Computed values

compound & symmetry & theory & result \\
\hline
Hf₄ZrGa & C2/m & r²SCAN & electric field gradient Vzz at Zr 5.06 ×10²¹ V/m²; ηQ(Zr) 0.31; magnitude of e²qQ/h at the Zr site 21.5 MHz; highest pure quadrupole resonance frequency of zirconium 6.34 MHz; electric field gradient Vzz at Ga -2.21 ×10²¹ V/m²; ηQ(Ga) 0.94 \\
SrFeRhO₆ & P312 & r2SCAN+U & distance to the convex hull 98 meV/atom; density ρ 4.83 g/cm³ \\